MS-PBEl gives a neutral Ni self-interstitial in Ni3 Ru1 Si8 (Fmmm, no. 69) (24-atom cell, from the pure elements) (remark: doubtful: it includes the strain energy of another functional's geometry) a ΔE_f of -0.08 eV.